La2O3, neutral O vacancy (on the site with bonds of La 2.73, La 2.73, La 2.73, La 2.73, La 2.73, La 2.73 Å), hexagonal, charge 0 by RPA+ on r2SCAN's orbitals (remark: this method missed its lab check) → formation energy with the chemical potential set to half the energy of a free O2 molecule 6.68 eV